Computed values

Q: What does DFT (PBE) give for the (111) surface plane of Pd (palladium) (Fm-3m, #225) (11.2 Å thick)?
A: The density of states within about 0.2 eV of the Fermi level is 2.342 states/eV per atom.